Within r²SCAN, the (100) surface plane of CdHg2SSe2 (Cmc2_1) (6.4 Å thick) is found to have a surface energy per unit area of 0.19 J m⁻². The (100) surface plane of MgZnO2 (P4/nmm) (4.5 Å thick) was studied in rigid-ion Morse (force field), where its surface energy per unit area equals 2.01 J m⁻². The (001) surface plane of Hf2O (Pnnm) (7.9 Å thick) was studied in TM (remark: doubtful: it includes the strain energy of another functional's geometry), where its surface energy per unit area equals 2.31 J m⁻². Within PET-OMAD-S (machine-learned potential), the (110) surface plane of IrPtGe4 (I4_1/amd) (4.2 Å thick) is found to have a surface energy per unit area of 1.01 J m⁻². Within PBEsol, the (010) surface of BeCd2SeTe2 (Imm2) (8.5 Å film) is found to have a surface energy per unit area of 0.33 J m⁻². Within r²SCAN, the (100) surface plane of BeZn4S5 (I-4m2) (7.4 Å thick) (remark: doubtful: it includes the strain energy of another functional's geometry) is found to have a surface energy per unit area of 0.55 J m⁻². Within HSE06, the (10-10) surface of Sc6RuP2 (P-62m) (12.4 Å film) (remark: doubtful: it includes the strain energy of another functional's geometry) is found to have a surface energy per unit area of 0.84 J m⁻². The (110) surface of Heusler MnFe2Al (Fm-3m) (4.0 Å film) was studied in vdW-DF-cx (remark: not the ground state; doubtful: it includes the strain energy of another functional's geometry), where its surface energy per unit area equals 2.87 J m⁻². The (11-20) surface plane of InTeS2 (R-3m) (3.8 Å thick) was studied in SevenNet-l3i5 (machine-learned potential), where its surface energy per unit area equals 0.11 J m⁻². Within r2SCAN+D3(BJ)-ATM, the (11-20) surface plane of KAsF6 (R-3m) (11.2 Å thick) is found to have a surface energy per unit area of 0.18 J m⁻². The (110) surface plane of MnFe2Ni (P4mm) (3.4 Å thick) was studied in PBEsol, where its surface energy per unit area equals 2.92 J m⁻². The (110) surface plane of Heusler TiNi2Ga (4.1 Å thick) was studied in PBEsol, where its surface energy per unit area equals 1.96 J m⁻². The (110) surface plane of La4As2TeS (Imma) (9.2 Å thick) was studied in PET-OMAD-S (machine-learned potential), where its surface energy per unit area equals 0.49 J m⁻². The (001) surface plane of Pt2Cu (Cmcm) (3.9 Å thick) was studied in PET-OMat-S (machine-learned potential), where its surface energy per unit area equals 1.83 J m⁻². Within HSE06, the (100) surface of MgNi5 (Cmmm) (10.7 Å film) (remark: doubtful: it includes the strain energy of another functional's geometry) is found to have a surface energy per unit area of 1.31 J m⁻². Within r²SCAN, the (100) surface plane of K3OBr (P4/mbm) (7.3 Å thick) is found to have a surface energy per unit area of 0.28 J m⁻². Within r2SCAN+SOC, the (110) surface of Mg2Nb2O7 (C2/m) (5.2 Å film) (remark: doubtful: it includes the strain energy of another functional's geometry) is found to have a surface energy per unit area of 0.86 J m⁻². The (010) surface plane of Sc3As2 (Pnma) (3.9 Å thick) was studied in MACE-MPA-0 (machine-learned potential), where its surface energy per unit area equals 1.19 J m⁻². Within PET-MAD-S 1.6 (machine-learned potential), the (110) surface plane of TaWN2 (Cmc2_1) (12.2 Å thick) is found to have a surface energy per unit area of 2.23 J m⁻². The (100) surface plane of La8AgSn2 (C2/m) (9.4 Å thick) was studied in PET-MAD-S 1.6 (machine-learned potential), where its surface energy per unit area equals 0.86 J m⁻². Within r²SCAN, the (110) surface plane of Ti4CO (I4_1md) (9.9 Å thick) is found to have a surface energy per unit area of 2.85 J m⁻². The (101) surface of Cu2ZrF8 (I422) (9.4 Å film) was studied in SevenNet-l3i5 (machine-learned potential), where its surface energy per unit area equals 0.38 J m⁻². The (100) surface plane of ZrTa2Si2 (P4/mbm) (10.3 Å thick) was studied in r2SCAN+D3(BJ)-ATM+SOC (remark: doubtful: it includes the strain energy of another functional's geometry), where its surface energy per unit area equals 2.92 J m⁻². The (100) surface plane of Ni4Cu3Zn (I4/mmm) (5.9 Å thick) was studied in HSE06 (remark: doubtful: it includes the strain energy of another functional's geometry), where its surface energy per unit area equals 1.75 J m⁻². The (101) surface plane of Mg2Sc2Zr (I4/mmm) (9.5 Å thick) was studied in PET-OMAD-S (machine-learned potential), where its surface energy per unit area equals 1.29 J m⁻². Within HSE06, the (001) surface plane of HfVGe (P4/nmm) (14.4 Å thick) (remark: doubtful: it includes the strain energy of another functional's geometry) is found to have a surface energy per unit area of 2.41 J m⁻². Within r2SCAN+SOC, the (010) surface plane of La8Ag2Al (C2/m) (7.7 Å thick) (remark: doubtful: it includes the strain energy of another functional's geometry) is found to have a surface energy per unit area of 0.85 J m⁻². Within PBEsol, the (001) surface plane of CdAs2 (P4_12_12) (20.6 Å thick) is found to have a surface energy per unit area of 0.34 J m⁻². The (100) surface plane of CdZn4O5 (I-4) (3.7 Å thick) was studied in MACE-MPA-0 (machine-learned potential), where its surface energy per unit area equals 1.57 J m⁻². The (110) surface plane of Cr3Pd2 (I4/mmm) (5.9 Å thick) was studied in r2SCAN+SOC (remark: doubtful), where its surface energy per unit area equals 1.98 J m⁻². Within HSE06, the (110) surface plane of Hf2TaNi (P4/mmm) (13.2 Å thick) (remark: doubtful: it includes the strain energy of another functional's geometry) is found to have a surface energy per unit area of 1.93 J m⁻². The (110) surface plane of MgPtAs (F-43m) (10.7 Å thick) was studied in vdW-DF3-opt2 (remark: doubtful: it includes the strain energy of another functional's geometry), where its surface energy per unit area equals 1.01 J m⁻².